Simulation summary

r2SCAN+rVV10 gives the reaction N-H* + SiH2(NHtBu)2 → N-SiH(NHtBu)2* + H2 (first ligand exchange) on β-Si3N4(0001) with NH2 at 6.0 × 10¹⁴ cm⁻² and NH at 6.0 × 10¹⁴ cm⁻² (1.50 nm² cell) a zero-point energy correction to the activation barrier from the adsorbed state of -0.11 eV, a change in zero-point energy from the separated reactants to the transition state of -0.11 eV, a ΔE_ZPE for reactant adsorption before reaction of 0.00 eV and a ZPE contribution to ΔE_rxn (separated products relative to separated reactants) of -0.21 eV.
scalar-relativistic r2SCAN predicts that an isolated pair of neutral Mg and Bi atoms (lowest electronic state found, the interaction energy over the bare nuclei's repulsion) (remark: not checked against measurements; lacks spin-orbit coupling, which matters here) has a V(r)/[Z₁Z₂e²/(4πε₀r)] at a separation of 1 Å of 0.00920, a V(r)/[Z₁Z₂e²/(4πε₀r)] at a separation of 1.1 Å of 0.00659, a V(r)/[Z₁Z₂e²/(4πε₀r)] at a separation of 1.2 Å of 0.00480, a V(r)/[Z₁Z₂e²/(4πε₀r)] at a separation of 1.3 Å of 0.00354, a V(r)/[Z₁Z₂e²/(4πε₀r)] at a separation of 1.4 Å of 0.00265 and a V(r)/[Z₁Z₂e²/(4πε₀r)] at a separation of 1.5 Å of 0.00199.
PBE0-D3(BJ)/SMD//B3LYP-D4 predicts that the aqueous cleavage of the Hf-N bond of Hf(OH)3-NH2 (a cluster model of the oxidised surface of a nitride of Hf) by F⁻ (3 further explicit waters, etchant at 1 mol/L, a path on which the metal first binds the new group) (remark: this method missed its lab check; the metal has fewer neighbors than in many solids, so may react far more easily than its film; the metal may hold too few waters; ωB97M-V's barriers on metals are below measured ones) has a Δ‡G at 25 °C (greatest increase from the reactants or any preceding local minimum) of 42.1 kJ/mol and a common logarithm of the transition-state theory (TST) rate per bond per second in 1 molar etchant at 25 °C of 5.4.
B2GP-PLYP-D3(BJ)//ωB97X-D3(BJ) gives the gas-phase dissociation GaMe3(CO) → GaMe3 + CO (remark: not checked against measurements) a bond dissociation energy (BDE) at 0 K of 0.19 eV.
transition-state theory with Eckart tunneling on r2SCAN-D4//ωB97X-D3(BJ) predicts that the gas-phase silylation reaction TiF4 + SiH4 → Ti(SiH3)F3 + HF (remark: not checked against measurements) has a log10 of the high-pressure-limit rate constant (cm³ molecule⁻¹ s⁻¹) at 100 °C of -39.5, a log10 of the high-pressure-limit rate constant (cm³ molecule⁻¹ s⁻¹) at 200 °C of -33.7, a log10 of the high-pressure-limit rate constant (cm³ molecule⁻¹ s⁻¹) at 300 °C of -29.9 and a log10 of the high-pressure-limit rate constant (cm³ molecule⁻¹ s⁻¹) at 400 °C of -27.1.
scalar-relativistic ωB97M-V gives a neutral Ti atom interacting with a neutral Ag atom in vacuum (lowest electronic state found, classical scattering by the repulsive part of the potential, by centre-of-mass energy) (remark: not checked against measurements) an elastic momentum-transfer cross section Qm at 100 eV of 4.04 Å², an elastic momentum-transfer cross section Qm at 300 eV of 2.49 Å², an elastic momentum-transfer cross section Qm at 1000 eV of 1.38 Å² and an elastic momentum-transfer cross section Qm at 3000 eV of 0.710 Å².
PBE0-D3(BJ) predicts that the gas-phase reaction AuCl → Au + Cl (remark: not checked against measurements) has a bond strength as the dissociation enthalpy at T = 298 K of 285.9 kJ/mol and a ΔS_rxn at 298 K and 1 bar of 94 J/(mol K).
DFT-r2SCAN gives an O atom (bonded to 1 In, 1 Ga and 1 Zn; 2.92 Å from the defect) at an O vacancy (charge +2; the missing O was bonded to 2 In and 2 Zn; nearest metals Zn at 2.2 Å, Zn at 2.7 Å, In at 2.9 Å, Ga at 3.1 Å and Ga at 3.1 Å) in amorphous In-Ga-Zn oxide (In:Ga:Zn = 3:1:1) (remark: such values missed their lab check; a learned potential made the glass) a ¹⁷O quadrupole coupling constant (C_Q) of 5.94 MHz and an electric field gradient asymmetry parameter of 0.48.
PBEsol on rescaled r2SCAN geometries predicts that a free-standing (11-20) nanofilm (thickness 0.27 nm) of Ru [No. 194] (2 atomic layers, 300 K, current along [0001]) (remark: not checked against measurements; functionals differ widely on its moments) has a ballistic-limit G/W of 3.92 G₀/nm, a Sharvin conductance per unit cross section GSh/A of 1.13 ×10¹⁵ S/m², a bulk-normalized ballistic conductance per area of 0.667 and a conductivity relative to bulk at the same constant relaxation time of 0.217.
rev-vdW-DF2 gives CO2 adsorbed on the (10-12) facet of TaSi2 with Si as the terminating layer (remark: this method missed its lab check on binding energies; the surface itself rearranges; some starts fell apart, so it may be short-lived) a G_ads (harmonic), 10 Pa, 200 °C of 0.55 eV, a G_ads (harmonic), 10 Pa, 300 °C of 0.80 eV and a G_ads (harmonic), 10 Pa, 400 °C of 1.05 eV.
DFT-r2SCAN gives an In atom (bonded to 5 O; 4.00 Å from the defect) at an O vacancy (charge +2; the missing O was bonded to 3 Ga; nearest metals Ga at 1.9 Å, Ga at 1.9 Å, Ga at 2.4 Å, Zn at 2.7 Å and Zn at 3.1 Å) in amorphous phase of In-Ga-Zn-O with 1:3:2 cation stoichiometry (remark: not checked against measurements; a learned potential made the glass; without the cell's charged background, about 0.2 eV higher per unit of positive charge; with the core hole its sign may differ) an initial-state ΔBE(In 1s) vs. the In mean in the defect-free film of 0.89 eV and an initial-state In 1s core-level binding energy shift relative to the same atom in the defect-free structure of 0.77 eV.
RPBE ΔSCF on r2SCAN+rVV10 geometries predicts that an O atom (bonded to H and C, and to W of the surface; donating an H bond to O) of intact adsorbed hexafluoroacetylacetone (enol) on pristine tungsten (110) substrate (coverage 0.88 per nm²) (remark: not checked against measurements) has a core-level O 1s binding-energy shift (relative to O bonded to H and C in gaseous Hhfac, after adding the adsorbate-free surface's work function) of -2.74 eV.
HSE06-D3(BJ)//r2SCAN+rVV10 predicts that the etch step (*Ge)2(*GeH)Si(OH) + H2O(g) → (*Ge)2Si(OH)2 + *GeH2 (H2O breaking the Si-Ge dimer bond) on hydrogen-passivated Si0.5Ge0.5(100)-2×1 surface with a single H bonded to every dimer atom (at the Si that starts bonded to O at 1.66, Ge at 2.39, Ge at 2.39 and Ge at 2.46 Å, whose 2.46 Å bond breaks, 1.22 nm² cell) (remark: r2SCAN+rVV10 missed its lab check on barriers; one random arrangement of the alloy) has an activation energy from the adsorbed state of 1.23 eV, a ΔE‡ measured from the separated reactants of 0.79 eV and a reverse activation energy of 1.65 eV.
r2SCAN on r2SCAN+rVV10 geometries gives amorphous SiO2 with 4.1 OH groups/nm² (remark: one small patch, and a learned potential made the glass; the surface is metastable, as it has a lower form) an electronic contribution to the out-of-plane dielectric constant at a thin slab's midplane of 2.3.
ωB97X-D3(BJ) predicts that the product complex of the gas-phase ligand exchange MoCl4 + Al(N(CH3)2)3 → Mo(N(CH3)2)Cl3 + Al(N(CH3)2)2Cl (triplet) has a S − ΣS(free reactants) at 298 K, 1 bar of -204.0 J/(mol K), a d(Mo–N) of the additional bond between the reactants of 2.25 Å, a MBO of the extra Mo–N bond between the two reactants of 0.50, a Hirshfeld partial charge summed over the first reactant's atoms of -0.17 e and an integrated spin density on the atoms of reactant 1 of 1.89.
HSE06-D3//r2SCAN+rVV10 gives hexamethyldisiloxane adsorbed on hydroxylated α-Al2O3(0001), with 15.3 bridging OH per nm² (coverage 0.73 per nm², intact) (remark: not checked against measurements) an adsorption energy (negative if bound) of -0.94 eV.